Computed values

crystal & symmetry & theory & result \\
\hline
InCu$_3$Y$_2$ & Fmmm, no. 69 & r2SCAN & plasma frequency 4.29 eV; rms Fermi velocity 4.48 ×10⁵ m/s; resistivity times mean free path 12.9 ×10⁻¹⁶ Ω m²; lowest plasma frequency 4.13 eV; highest plasma frequency 4.51 eV; resistivity times mean free path along best axis 12.4 ×10⁻¹⁶ Ω m² \\
ZnLa$_2$S$_4$ & P2$_1$/m, no. 11 & r2SCAN shifted to the HSE06 gap & theoretical onset above band gap 1.36 eV; onset of direct absorption at 10 per μm 3.35 eV; direct absorption at 589 nm 0.046 per μm; efficiency of an ideal solar cell 0.5 μm thick by direct absorption 5.1 % \\
Pt$_6$VY & P4/mmm, no. 123 & r2SCAN & theoretical band gap 0.00 eV \\
WTiC$_2$ & R$\bar{3}$m, no. 166 & r2SCAN & unscreened plasma energy of free electrons 5.65 eV; least unscreened plasma energy over polarisations 4.90 eV; plasmonic quality −ε1/ε2 at 633 nm 0.14; sunlight absorbed by an opaque piece 40 %; daylight through a 10 nm film 37 %; width of hyperbolic range 0.00 eV \\